Computed values

r2SCAN+rVV10 gives a slab model of the monoclinic HfO2 (001) surface (P21/c, free-standing, 6 cation layers) (2×1 cell, bare faces, 1 tantalum in place of hafnium and 1 nitrogen in place of oxygen per 53 Å² cell, dopants in the second cation layer) (remark: this method missed its lab check) an E_seg, energy with the dopant at the segregated site minus that with it at the film center of -0.115 eV per Ta.
r2SCAN+rVV10 predicts that a slab model of the monoclinic ZrO2 (001) surface (P21/c, free-standing, 6 cation layers) (2×1 in-plane supercell, bare slab, 1 Ta replacing Zr plus 1 N replacing O in a 54 Å² cell, dopants in the topmost cation layer) (remark: this method missed its lab check) has an E_seg, energy with the dopant at the segregated site minus that with it at the film center of -0.657 eV per Ta.
r2SCAN+rVV10 predicts that a slab model of the monoclinic Hf0.5Zr0.5O2 (-111) surface (P21/c, free-standing, 6 cation layers) (Hf and Zr in alternate planes, bare, doped with 1 Ta for Hf and 1 N for O per 44 Å² cell, dopants in the outermost cation layer) (remark: this method missed its lab check) has an E_seg, energy with the dopant at the segregated site minus that with it at the film center of -0.433 eV per Ta.